Computed values

* bare (-111) surface of monoclinic ZrO2, surface Zr atom (bonded to 6 O, and to O of the adsorbate; 1.3 Å below the adsorbate-free surface's top heavy atom) beside intact adsorbed EtCOOH, coverage 0.75 per nm²: r²SCAN ΔSCF on r²SCAN+rVV10 geometries (remark: its lab check passed, but had no case like this; at best metastable, as a reacted form is lower; a bond of the surface opens; less sure for a transition metal in a compound) binding energy offset of the zirconium 3d5/2 photoemission peak from the substrate's own peak 0.09 eV, Zr 3d5/2 BE shift from the substrate line (initial-state part only) -0.03 eV, Zr 3d5/2 XPS shift due to final-state effects, measured from the substrate's own peak 0.12 eV